compound; space group; case; method; remark; surface energy [J m⁻²]
orthorhombic Hf3TaNi2(1 1 0); Fmm2; slab thickness = 6.6 Å; SevenNet-l3i5 (machine-learned potential); -; 1.52
α-lead(IV) oxide(0 1 0); -; slab thickness = 14.8 Å; HSE06; doubtful: it includes the strain energy of another functional's geometry; 0.94
orthorhombic LaO2(0 1 0); Amm2; slab thickness = 5.6 Å; HSE06; -; 1.06
orthorhombic NbWMo2(1 0 0); Immm; slab thickness = 6.3 Å; HSE06; doubtful: it includes the strain energy of another functional's geometry; 3.75
orthorhombic Sr2PbGe2(1 0 0); Cmmm; slab thickness = 4.0 Å; PBEsol; -; 0.82
RuPtNi3Al5; P4mm; (110) surface, 6.3 Å film; HSE06; doubtful: it includes the strain energy of another functional's geometry; 1.77
hexagonal ScIrGa(10-10); P-62m; slab thickness = 18.2 Å; PET-OMat-S (machine-learned potential); -; 1.42
trigonal AuAg4In(11-20); P3m1; slab thickness = 8.9 Å; PET-OMat-S (machine-learned potential); -; 0.59
monoclinic Sc3AsTe(1 0 0); P2_1/m; slab thickness = 19.2 Å; PET-OMat-S (machine-learned potential); -; 0.73
orthorhombic ordered LaGa0.5Al2.5(0 1 0); Amm2; slab thickness = 16.5 Å; rev-vdW-DF2; doubtful: it includes the strain energy of another functional's geometry; 1.33
MoNiB2; P21/m; (010) surface, 6.0 Å film; HSE06; doubtful: it includes the strain energy of another functional's geometry; 3.38
Mn8N; Fm-3m; (111) surface, 16.5 Å film; BEEF-vdW; doubtful: it includes the strain energy of another functional's geometry; 2.65
orthorhombic Al2BAs3(0 1 0); Imm2; slab thickness = 11.4 Å; HSE06; -; 1.04
MoPt5Cu4; P4/mmm; (101) surface, 10.9 Å film; PBEsol; -; 2.30
trigonal BaFeO6I(11-20); P312; slab thickness = 7.9 Å; r2SCAN; not the ground state; 0.87
tetragonal Mo3Cr(1 1 0); P4/mmm; slab thickness = 4.3 Å; vdW-DF3-opt2; doubtful: it includes the strain energy of another functional's geometry; 3.00